First-principles data

compound	case	theory	remark	conduction band minimum below the vacuum level [eV]
PbZnSeTe	sheet, two layers, parallel, Se over Zn	v2-sregTM	doubtful	4.3
NiO2	sheet, two layers, parallel, O over a deeper O	rVV10	-	7.2
PbAt₂	two-dimensional structure	r²SCAN+rVV10	-	3.7
ZrSeHI	two-dimensional structure, two monolayers stacked with a 180° twist, selenium above hydrogen	rev-vdW-DF2	doubtful	2.9